When P substituting for Al at the (112)[1-10] symmetric tilt grain boundary in θ-CuAl2 (substituting for Al 2.3 Å from the boundary plane, one solute atom per 0.83 nm²) is calculated with r2SCAN meta-GGA (remark: not checked against measurements), the E_seg vs. substitutional solute in bulk CuAl2 (E_seg < 0: segregation favored) is -0.03 eV.